When the metal atom (of those within 4 Å) whose 1s level changes most at interstitial H (charge +1) in amorphous In-Ga oxide (In:Ga = 3:1) is calculated with HSE06 on r2SCAN geometries (remark: such values missed their lab check; a learned potential made the glass; some sites aren't minima in HSE06; some sites include a lasting rearrangement of the glass), the size of the quadrupole coupling C_Q of ⁷¹Ga (mean over 8 sites where that is Ga) is 19.2 MHz, the size of the quadrupole coupling C_Q of ⁷¹Ga (lowest of 8 sites where that is Ga) is 13.2 MHz, the size of the quadrupole coupling C_Q of ⁷¹Ga (highest of 8 sites where that is Ga) is 27.0 MHz, the scatter (1σ) of the size of the quadrupole coupling C_Q of ⁷¹Ga (over 8 sites where that is Ga) is 4.7 MHz, the size of the quadrupole coupling C_Q of ⁷¹Ga (mean over the 4 sites where it's bonded to 4 O) is 21.6 MHz and the size of the quadrupole coupling C_Q of ⁷¹Ga (mean over the 3 sites where it's bonded to 5 O) is 16.8 MHz.
We ran HSE06 on r2SCAN geometries on the nearest metal to an H on metal at interstitial H (charge -1) in amorphous indium gallium zinc oxide with an atomic ratio of In:Ga:Zn = 2:1:2 (remark: such values missed their lab check; a learned potential made the glass; some sites include a lasting rearrangement of the glass; most sites probably have a lower form) and found that its size of the quadrupole coupling C_Q of ⁷¹Ga (mean over 5 sites where that is Ga) is 16.6 MHz, its size of the quadrupole coupling C_Q of ⁷¹Ga (lowest of 5 sites where that is Ga) is 10.3 MHz, its size of the quadrupole coupling C_Q of ⁷¹Ga (highest of 5 sites where that is Ga) is 23.5 MHz and its scatter (1σ) of the size of the quadrupole coupling C_Q of ⁷¹Ga (over 5 sites where that is Ga) is 6.0 MHz.
We ran DFT (r2SCAN) on the nearest metal to an H on metal at an O vacancy holding two H (charge +2) in amorphous Ga2O3 (remark: such values missed their lab check; a learned potential made the glass) and found that its size of the quadrupole coupling C_Q of ⁷¹Ga (mean over 8 sites where that is Ga) is 16.3 MHz, its size of the quadrupole coupling C_Q of ⁷¹Ga (lowest of 8 sites where that is Ga) is 10.8 MHz, its size of the quadrupole coupling C_Q of ⁷¹Ga (highest of 8 sites where that is Ga) is 27.8 MHz, its scatter (1σ) of the size of the quadrupole coupling C_Q of ⁷¹Ga (over 8 sites where that is Ga) is 5.8 MHz, its size of the quadrupole coupling C_Q of ⁷¹Ga (mean over the 4 sites where it's bonded to 3 O and 1 H) is 18.9 MHz and its size of the quadrupole coupling C_Q of ⁷¹Ga (mean over the 4 sites where it's bonded to 4 O and 1 H) is 13.7 MHz.
We ran LAK on r2SCAN geometries on the metal atom (of those within 4 Å) whose 1s level changes most at interstitial H (charge +1) in amorphous InGaO_x (In/Ga = 2/1) (remark: such values missed their lab check; a learned potential made the glass; some sites include a lasting rearrangement of the glass) and found that its size of the quadrupole coupling C_Q of ⁷¹Ga (mean over 14 sites where that is Ga) is 21.3 MHz, its size of the quadrupole coupling C_Q of ⁷¹Ga (lowest of 14 sites where that is Ga) is 14.5 MHz, its size of the quadrupole coupling C_Q of ⁷¹Ga (highest of 14 sites where that is Ga) is 27.5 MHz, its scatter (1σ) of the size of the quadrupole coupling C_Q of ⁷¹Ga (over 14 sites where that is Ga) is 4.1 MHz, its size of the quadrupole coupling C_Q of ⁷¹Ga (mean over the 7 sites where it's bonded to 4 O) is 19.0 MHz and its size of the quadrupole coupling C_Q of ⁷¹Ga (mean over the 4 sites where it's bonded to 5 O) is 22.7 MHz.